DFT results

We ran PBE0 on In2AlN3 in Cmc21 and found that its calculated widest gap in the density of states around E_F is 2.523 eV and its calculated ε(lowest unoccupied) − ε(highest occupied) is 2.523 eV. We ran DFT (PBEsol) on the (001) face of GeSiO4 in P21 (7.0 Å slab) and found that its average nearest-neighbor distance ⟨d_NN⟩ is 1.627 angstrom, its film thickness t from the outermost nuclear positions is 6.553 angstrom and its closest atom–atom distance is 1.621 angstrom. When a neutral Pt vacancy in PtHg4 in Im-3m (25-atom cell) is calculated with DFT (PBE), the average outward displacement of the defect's nearest neighbors is -0.111 angstrom and the largest host-atom relaxation distance is 0.116 angstrom. We ran HSE03 on a freestanding sheet of ZrSnS4 in P2/m (N = 2 layers) and found that its calculated lowest direct bandgap is 1.563 eV. When a neutral tellurium-site vacancy (site 4 of 4) in WMo3Te8 in P-6m2 (36 atoms per supercell) is calculated with HSE06@PBE, the net μ_spin per cell is 2 μB and the largest local magnetic moment (spin contribution) is 0.605 μB. When a freestanding sheet of NaGeI3 in P21/m (1-layer-thick film) is calculated with PBE0@PBE, the calculated band gap is 4.37 eV. We ran GFN1-xTB (tight binding) on a neutral sulfur-site vacancy (next to 3 Nb) in NbWS4 in P-6m2 (24 atoms per supercell) and found that its DOS near E_F (about ±0.4 eV) is 0.431 states/eV per atom. When S substituting for O (site 1 of 4) in CdSn5O6 in Pmm2 (1 in 12) is calculated with r2SCAN+rVV10 (remark: doubtful: it includes the strain energy of another functional's geometry), the substitutional energy is 2.57 eV. We ran DFT (r2SCAN) on a neutral copper-site vacancy in Cu3Sn in P63/mmc (24 atoms per supercell) and found that its DOS near E_F (about ±0.4 eV) is 0.274 states/eV per atom. We ran DFT (r2SCAN) on a vanadium atom occupying a titanium lattice site (site 1 of 2) in HfTi3O8 in Immm (sublattice concentration 1/9) and found that its net μ_spin per cell is 1 μB and its largest local magnetic moment (spin contribution) is 0.791 μB. We ran MACE-MPA-0 (machine-learned potential) on B2 FeCo in Pm-3m and found that its mixing energy relative to Fe and Co in the Im-3m structure is -106.1 meV atom⁻¹. When a neutral nitrogen-site vacancy in GaScN2 in P-4m2 (32 atoms per supercell) is calculated with HSEsol (remark: doubtful), the net μ_spin per cell is 1 μB. When CsRbPdCl6 in F-43m is calculated with DFT (PBEsol), the atomic volume is 27.6 A^3/atom. We ran PBE+D3(BJ) on a freestanding sheet of NbOSe in P63mc (N = 2 layers) and found that its average nearest-neighbor distance ⟨d_NN⟩ is 2.261 angstrom, its thickness d from the bottommost to the topmost atom is 8.476 angstrom and its average layer spacing d_avg is 5.657 angstrom. When a neutral S-on-Mo antisite (site 1 of 3) in NbMo3S7Se in P3m1 (36-atom cell, from the pure elements) is calculated with PBE+D3(BJ), the ΔE_f is 5.99 eV. When LaYSe2 in P4/mmm is calculated with DFT (PBE), the DOS near E_F (about ±0.4 eV) is 0.503 states/eV per atom. We ran DFT (PBE) on the (001) surface of Ta3Ge5Si in C2 (13.5 Å film) and found that its surface energy γ is 1.68 J m-2. We ran DFT (PBE) on a neutral oxygen-site vacancy (next to 2 Ta) in TaAsO5 in P4/nmm (28 atoms per supercell) and found that its average outward displacement of the defect's nearest neighbors is 0.107 angstrom and its largest host-atom relaxation distance is 0.200 angstrom. We ran DFT-LDA on YScIn2N4 in P2/m and found that its formation energy is -1.09 eV atom⁻¹. We ran DFT (r2SCAN) on a hafnium atom occupying a vanadium lattice site in ZnV2O6 in C2 (sublattice concentration 1/8) and found that its net μ_spin per cell is 1 μB and its largest local magnetic moment (spin contribution) is 0.419 μB. When ScZrCu2Si4 in P4mm is calculated with DFT (PBE), the DOS near E_F (about ±0.4 eV) is 0.452 states/eV per atom. We ran r2SCAN+rVV10 on the (110) surface of Cd2SSe in P4/mmm (13.8 Å film) and found that its valence band maximum below the vacuum level is 5.26 eV. We ran HSEsol on the (11-20) face of TiSiC2 in P3m1 (9.7 Å slab) and found that its E_vac − E_CBM is 2.96 eV. When Zr2Se3S in Cm is calculated with revTPSS, the calculated band gap is 0.19 eV.